| Crystal | Symmetry | System | measured | Method | Remark | Result |
|---|---|---|---|---|---|---|
| MgBi2O4 | C2/m | tin on the bismuth site | - | the study of a defect in HSE06 (with r2SCAN's lattice and size correction) | - | HSE06 donor charge transition level below the conduction band minimum 1.18 eV; defect acceptor charge transition level (CTL) relative to E_V from the HSE06 hybrid functional 2.13 eV; distance of the deepest charge transition level from the closer band edge, calculated with HSE06 1.18 eV |
| C3A (Ca3Al2O6) | R-3 | - | - | r2SCAN+U ΔSCF, scaled to measurement | in a strongly distorted host | predicted lowest Ce³⁺ 4f → 5d excitation energy 2.96 eV |
| ZnAlAsS | R3m | - | - | r2SCAN | - | total magnetic moment per atom 0.0 Bohr magnetons per atom |
| dizirconium silicide (Zr2Si) | I4/mcm | - | formation enthalpy = -210 kJ/mol, or -0.724 eV/atom (298 K) | r2SCAN | - | formation enthalpy -0.8 eV atom⁻¹ |
| chalcopyrite cadmium tin diphosphide | I-42d | - | - | r2SCAN+rVV10 | - | surface energy γ of the (001) face with its energetically favored termination 0.827 J/m2 |
| Pb2Mg6Si | Immm | (013) slab | - | r2SCAN | - | γ_surf 0.5 J/m2 |
| Ba4VN4 | P-1 | - | - | r2SCANh | - | formation enthalpy -1.0 eV atom⁻¹ |
| ZrRh2Cu | P4/mmm | - | - | r2SCAN | - | theoretical band gap 0.0 eV |
| V16NSe15 | Cm | - | - | r2SCAN | - | bulk modulus 86 GPa |
| Hf2ZrN4 | I-42d | - | - | HSE06 | - | theoretical lowest direct bandgap 1.77 eV; theoretical energy gap including spin-orbit interaction 1.69 eV |
| HfSc2S4 | Cmmm | - | - | r2SCAN+rVV10 | - | shear modulus G 57 GPa; elastic modulus 139 GPa |
| SnCrSe3 | R-3 | scheme: MBD-FI, parts: layers | - | HSE06+TS (on r2SCAN+rVV10's structures) | - | interlayer binding energy at the HSE06+TS level 24.0 meV/Å² |
| Sn5Ni6Y3 | Immm | - | - | r2SCAN | - | theoretical band gap 0.0 eV |
| RbTl3I6O18 | P-1 | (100) slab | - | r2SCAN | - | γ_surf 0.3 J/m2 |
| VTaO4 | I4_1md | start: HSE06 | - | spin-polarised G0W0 from HSE06 | - | HSE06+G0W0 offset of the lowest empty d level above the conduction band minimum 0.00 eV |
| Tl2ZrTe3 | P21/m | - | - | HSE06 | - | theoretical band gap 0.4 eV |
| Ga3Sc9O2 | P-3m1 | (10-11) slab | - | r2SCAN | on the Sc3O side of (10−11), next to Sc | dissociation barrier of adsorbed H2 (r2SCAN) 0.27 eV; DFT-r2SCAN energy of side-by-side H2 dissociation products -2.04 eV; DFT-r2SCAN transition-state energy for bond cleavage in H2 -0.13 eV |
| Rh48W15Ti | Fmm2 | - | - | r2SCAN | - | shear modulus G 148 GPa; elastic modulus 383 GPa |
| Sn2NdLiO6 | Pmc2_1 | - | - | r2SCAN | 4f moments left out | V(pristine) − V(with one vacancy) for the most weakly bound Li atom -3.2 Å^3; change in net cell magnetisation due to a single neutral Li vacancy 1 Bohr magnetons |
| CsK2Sc(PO4)2 | P-3m1 | - | - | r2SCAN | - | total magnetic moment per atom 0.0 Bohr magnetons per atom |
| Al2NiSr | Cmcm | - | - | r2SCAN | - | formation enthalpy -0.4 eV atom⁻¹ |
| indium(II) oxide (InO) | Pbca | (111) slab | - | r2SCAN | - | γ_surf 0.9 J/m2 |
| Pd6Se | Pnma | (100) surface | - | r2SCAN+rVV10 | - | γ_surf 1.4 J/m2 |
| Ni2Sc2Si | Immm | (112) slab, no spin | - | PBEsol | - | γ_surf 1.7 J/m2 |
| Pd5Ge2 | C2/c | (20-1) surface | - | RPBE | - | work function Φ 4.6 eV |
| InCd2Ni | P6_3/mmc | - | - | r2SCAN+rVV10 | - | density 8.99 g/cm^3; energy above the lowest-energy combination of other phases 54 meV per atom; cohesive energy E_c 2.61 eV atom⁻¹; total density of states (TDOS) at E_F 0.28 per eV per atom |
| Mn4Sr7O15 | P2_1/c | - | - | r2SCAN | - | total magnetic moment per atom 0.0 Bohr magnetons per atom |
| elpasolite Cs2NaScF6 | Fm-3m | - | - | r2SCAN+rVV10 | - | formation enthalpy -3.6 eV atom⁻¹ |
| Cs2AgVS4 | Fddd | - | - | r2SCAN | - | density 3.63 g/cm^3; energy above the lowest-energy combination of other phases -45 meV per atom; cohesive energy E_c 3.76 eV atom⁻¹ |
| BiMoO4 | Pnna | neutral O vacancy | - | r2SCAN | - | net magnetic moment of the vacancy supercell relative to the pristine supercell 0.92 Bohr magnetons |
| Zn8Hg7CaS16 | P1 | (100) slab | - | r2SCAN | may be polar | γ_surf 0.5 J/m2 |
| WC-type zirconium monosulfide | P-6m2 | (20-21) slab | - | r2SCAN+rVV10 | - | γ_surf 2.0 J/m2 |